We ran r2SCAN meta-GGA on F replacing O in sinoite (Si₂N₂O) (charge +1, atom: Si with 3 N at 1.68 to 1.69 Å and 1 F at 1.79 Å, 1.8 Å from the defect) and found that its Bader charge of Si (ground state) is 3.10 e and its change in the Bader charge of Si (from the perfect crystal) is -0.03 e.